According to HSE06 with r²SCAN's spin-orbit shift, WSi2N4/BiI3 bilayer has a calculated bandgap of BiI3 of 2.164 eV and a calculated bandgap of WSi2N4 of 2.730 eV.
According to r²SCAN with HSE06 band edges, the Pt3Si/GaN(0001) contact (remark: this method failed its lab check) has a ΦBn of 1.57 eV and a ΦBp of 1.58 eV.